Computed values

| Compound | Space group | System | Method | Remark | Result |
|---|---|---|---|---|---|
| gaseous IrCl | - | - | ωB97M-V//PBE0-D3(BJ) | spin-orbit coupling is treated only roughly | ground-state multiplicity 3 |
| InP | F-43m | ordered alloy with C on 1 of 8 P sites, neutral In8P7C cell of symmetry F-43m | r2SCAN | - | average lattice parameter a referred to the host unit cell 5.800 Å; volume change per C atom relative to the pure host -21.9 Å^3 |
| the aqueous oxidation of the Si-Si bond of Si(OH)F2-SiH3 (a cluster model of silicon) by H2O2 | - | 3 further explicit waters, etchant at 1 mol/L, multistep oxidation | ωB97M-V/SMD//B3LYP-D4 | this method missed its lab check | gas-phase electronic contribution to the activation free energy at 25 °C 2.8 kJ mol⁻¹; contribution of implicit solvation to the free energy of activation at 25 °C 8.8 kJ mol⁻¹; ΔZPE‡ at 25 °C 6.0 kJ mol⁻¹; finite-temperature enthalpy correction to the Gibbs free energy barrier (without ZPVE) at 25 °C -4.7 kJ mol⁻¹; −TΔS‡ at 25 °C 62.9 kJ mol⁻¹ |
| wurtzite AlN doped with 33.3% Er on the cation sites | - | unstressed, disorder represented by a single Al32Er16N48 quasirandom cell | PBEsol | - | longitudinal acoustic velocity along c (open circuit) 6.54 km s⁻¹ |
| HF-modified H-Si(111) (originally one H on each top Si, 2.6 HF/nm² added) | - | recoil ejection of SiF3 from the surface, single trajectory, recoil energy 5.535 eV, whole SiF3 group kicked along the outward surface normal, 1 Si–Si bond to the surface, group's Si atom 0.65 Å below the topmost atom, 1.15 nm² cell, 0 K | r2SCAN molecular dynamics | - | normal kinetic energy of SiF3 at 14.8 fs 4.79 eV; normal kinetic energy of SiF3 at 31.3 fs 3.65 eV; normal kinetic energy of SiF3 at 50.8 fs 2.55 eV; normal kinetic energy of SiF3 at 73.3 fs 1.63 eV; normal kinetic energy of SiF3 at 103.3 fs 0.93 eV |
| the gas-phase dissociative electron attachment e⁻ + Si(O)H(OH) → SiH(OH) + O⁻ | - | - | ωB97M-V//ωB97X-D3(BJ) | not checked against measurements | reaction threshold energy from thermochemistry at 0 K 4.74 eV |
| unsupported (110) nanosheet comprising 8 cationic layers of orthorhombic Pca21-Hf0.5Zr0.5O2 | - | polar axis along c, alternating Hf and Zr planes, 5 H2O adsorbed per 37 Å² surface cell on each side | r2SCAN+rVV10 | not checked against measurements | polar displacement ratio u_mid/u_bulk (mid-film component along u_bulk) 94 %; magnitude of the in-plane cation–anion polar displacement at the film center 0.272 Å; unsigned cation–anion polar displacement along the film normal at mid-thickness 0.000 Å |
| Al adatom on CuAl(20-1) (C2/m, Al/Cu termination) | - | top atoms rearranged to the lowest-energy geometry found in the as-cut cell, unit cell with β = 125° | r2SCAN | not checked against measurements; this form of the face wouldn't be stable in equilibrium | Vineyard attempt frequency across [0-10] 11 THz; abs(ν‡), imaginary mode at the transition state, across [0-10] 2.3 THz |
| AsBr⁻ + O dissociation channel of electron attachment to an isolated AsOBr molecule | - | - | CCSD(T)//ωB97X-D3(BJ) | not checked against measurements | reaction threshold energy from thermochemistry at 0 K 3.78 eV |
| (2×2)-O/Ru(0001) (0.25 ML, hcp hollow) | - | C atom (bonded to 3 H and N; one of 2 alike) of intact adsorbed SiH3(NMe2), surface coverage 0.99 nm⁻² | r2SCAN on r2SCAN+rVV10 geometries | at best metastable, as a reacted form is lower | net Bader charge of the carbon atom in the ground state 0.24 e; Bader charge on core-ionised C, counting the hole's positive charge -0.83 e; extra electrons in the adsorbate's Bader volumes with the core hole relative to the ground state (overestimate of charge transfer) 0.34 |
| the reaction Hf(N(CH3)2)(NH2)* + H* → Hf(NH2)* + HN(CH3)2* on Hf/N-terminated HfN(100) | - | - | RPBE//rev-vdW-DF2 | this method puts whole depositions too far uphill; the program warned about an electronic state | energy change of the surface reaction, each species adsorbed on its own 1.68 eV |
| oxidative addition reaction IrCl(CO)2 + SiH4 → IrH(SiH3)Cl(CO)2 in the gas phase | - | - | ωB97X-D3(BJ) | - | reaction entropy change ΔS at 298 K and a pressure of 1 bar -145.8 J/(mol K); zero-point energy correction to the reaction enthalpy 7.4 kJ mol⁻¹ |
| α-aluminum(III) oxide | - | Se-on-O substitution, charge 0, atom: Al with 5 O at 1.77 to 2.12 Å and 1 Se at 2.15 Å, 2.2 Å from the defect | r2SCAN ΔSCF | such values missed their lab check, which had only other elements | ΔBE(Al 2p) vs. defect-free bulk -0.53 eV; Al 2p BE shift due to initial-state effects, relative to the perfect lattice -0.26 eV; screening contribution to the Al 2p binding-energy shift with respect to the pristine crystal -0.27 eV |
| wurtzite AlN with Be on 16.7% of the cation sites and Si on 16.7% of the cation sites | - | stress-free, one quasi-random Al32Be8Si8N48 cell | r2SCAN+rVV10 | - | cell volume normalised by the number of cation sites 19.47 Å^3; c/a lattice parameter ratio 1.603; average internal structural parameter u 0.3804 |
| gaseous ScH(NH2) | - | name: amidohydridoscandium | ωB97M-V//ωB97X-D3(BJ) | not checked against measurements | EA_adiab 0.61 eV |
| hydroxylated monoclinic HfO2(-111) surface (2.3 terminal OH/nm², 2.3 bridging OH/nm²) | - | C atom (in C6H15O3Si; bonded to 2 H, O and C; one of 3 alike) of the adsorbed product of the step O-H* + Si(OEt)4 → O-Si(OEt)3* + EtOH, surface coverage 0.76 nm⁻² | r2SCAN ΔSCF on r2SCAN+rVV10 geometries | its lab check passed, but had no case like this; the product may have lower forms | C 1s core-level binding energy (CLBE, from the surface's pre-adsorption vacuum level, aligned to one measured peak) 291.26 eV |
| AlN(0001) with 0.75 ML NH2 and 0.25 ML NH3 on the top-layer Al sites | - | etch step *Al + *NH2 + HF(g) + NH3(g) → *Al-F + NH3(g) + NH3(g) (HF turning NH2 into NH3, with NH3 as the proton's relay), 1.00 nm² surface cell | HSE06-D3(BJ)//r2SCAN+rVV10 | not checked against measurements; the polar slab has an unscreened field | total binding energy of the two coadsorbed reactants relative to the free molecules and surface (negative if bound) -1.05 eV; E(separated products) − E(separated reactants) -1.55 eV; relative energy of the adsorbed product state (separated reactants = 0) 0.35 eV |
| oxidative addition reaction RhCl(PF3)2 + SiH2Cl2 → Rh(SiH2Cl)Cl2(PF3)2 in the gas phase | - | - | ωB97M-V//ωB97X-D3(BJ) | - | Eckart tunnelling correction κ for the highest-energy TS at 100 °C 1; Eckart tunnelling correction κ for the highest-energy TS at 200 °C 1; Eckart tunnelling correction κ for the highest-energy TS at 300 °C 1; Eckart tunnelling correction κ for the highest-energy TS at 400 °C 1 |
| Pt (platinum) | Fm-3m | In substituting for Pt at the (111) coherent twin boundary | PBEsol on r2SCAN geometries | not checked against measurements | ΔE_seg (site adjacent to the fault plane, nearest position, negative = segregation favored) -0.048 eV; segregation energy at the lowest-energy site near the fault (negative = bound) -0.069 eV |
| gas-phase ion-pair formation e⁻ + MoCl3(NCMe)2 → MoCl2(NCMe)2⁺ + Cl⁻ + e⁻ | - | NCMe: acetonitrile | PBE0-D3(BJ)//ωB97X-D3(BJ) | not checked against measurements | reaction threshold energy from thermochemistry at 0 K 6.02 eV |
| amorphous phase of CuAl2 | - | prepared by the melt-quenching technique | PBEsol | a learned potential made the glass | density d 4.41 g/cm3; volume change from the I4/mcm crystal with as many atoms (uncertain by 0.5 points or more) 1.9 % |
| Σ29 (423)[11-2] symmetric tilt grain boundary in fluorite NiSi2 | - | - | RPBE | not checked against measurements | specific grain boundary energy 0.879 J m-2 |
| O vacancy with added N near the amorphous HfO2/amorphous In2O3 interface | - | within non-crystalline In2O3, 1.3 Å from interface no. 1 | HISS | one site in one model; the glass itself may hold the carrier; includes a wider rearrangement of the stack; an unsure charge correction; the same calculation in HSE06 missed its lab check | (+4/+3) charge transition level above the a-In2O3 VBM 2.64 eV |
| Al_Ti in a-Ti42Si8N50 | - | site-averaged | RPBE on r2SCAN geometries | not checked against measurements; a learned potential made the glass | substitution energy relative to bulk Al and bulk Ti 1.11 eV |
| parallel-plate capacitor of wurtzite-type Al0.67Sc0.33N(0001) with both W(110) plates grounded | - | 8 cation layers thick, ordered alloy with zigzag minority-cation chains, bcc W strained to match the film, abrupt interfaces, single domain | r2SCAN+rVV10 | not checked against measurements | lowest eigenvalue of the in-plane strain tensor of the electrode matched to the film (tension positive) -4.7 %; maximum in-plane principal strain applied to the electrode to match the film (positive for tension) 3.2 % |
| amorphous multicomponent oxide with In, Ga and Zn cations in a mole ratio of 4:2:3 | - | O atom (bonded to 2 In and 1 Ga at 1.87 to 2.39 Å), undefected host, quenched structure no. 4 | LAK on r2SCAN geometries | such values missed their lab check; a learned potential made the glass; the sign means little, as η is near 1 | nuclear quadrupole coupling constant C_Q of ¹⁷O 3.03 MHz |
| O-deficient, Sr-doped monoclinic HfO2 (P21/c), 6.25% of cation sites holding Sr and 3.12% of O sites empty for charge neutrality | - | unstressed, disorder represented by a single Hf30Sr2O62 quasirandom cell | r2SCAN | not checked against measurements | relative energy (polar Pca2_1 phase = 0) -22.9 meV per formula unit |
| a free-standing (111) film of 5 cation layers cut from brookite (Pbca) TiO2 | - | indexed on a 9.2 × 5.4 × 5.1 Å cell, bare | PBEsol on r2SCAN+rVV10 geometries | not checked against measurements | surface energy γ (mean of both faces) 0.89 J m-2; unsigned vacuum potential jump ΔV_vac between opposite faces 0.00 eV |
| P at the coincidence boundary between Rh (111) and hexagonal wurtzite AlN (000-1) terminated by N | - | solute coverage 1 atom per 0.75 nm², 4:3 coincidence cell, 30° rotation, AlN strained -0.1% and -0.1% | PBEsol | the same calculation in r2SCAN missed its lab check; an idealized interface, with no sites tried inside the AlN | solute-induced change in the work of separation per solute atom in the Rice-Wang model, solute on the Rh side after fracture (negative = embrittling) -0.33 eV |
| (101)-oriented α-cristobalite SiO2 with a single-silanol surface concentration of 4.9 × 10¹⁴ cm⁻² | - | C atom (in C6H17HfN2O2; bonded to 3 H and N; one of 2 alike) of the adsorbed product of the step O-Hf(NEtMe)3* + H2O2 → O-Hf(NEtMe)2(OOH)* + HNEtMe (earlier: Hf(NEtMe)4 binds at O-H and loses NEtMe as HNEtMe), surface coverage 0.61 nm⁻² | r2SCAN+rVV10 | the product may have lower forms | d_min(C–H) 1.09 Å; longest C–H bond length 1.10 Å; bond length d(C-N) 1.45 Å; z − z(top heavy atom of the adsorbate-free surface) 3.8 Å |
| single K impurity in carbon-doped silicon oxide (SiCOH) with 25% CH2 bridging | - | charge q = +1, average of all cells | DD-PBE0 on r2SCAN geometries | not checked against measurements; the glass is a bond-switching model | barrier to diffuse 10 Å from its lowest-energy site 1.01 eV |
| reaction ScI* → Sc* + I* on Al/Sc-terminated Al3Sc(111) precovered with 13.8 Al per nm² | - | surface cell area 1.16 nm² | harmonic transition-state theory on rev-vdW-DF2 | this method missed its lab check on clean surfaces' barriers; the saddle has no imaginary mode on a rigid slab | log₁₀ of the forward rate constant kf (s⁻¹) at 200 °C 0.8; log₁₀ of the forward rate constant kf (s⁻¹) at 300 °C 2.9; log₁₀ of the forward rate constant kf (s⁻¹) at 400 °C 4.3; log10 kb (s⁻¹ per site, unit coverages) at 300 °C 12.1 |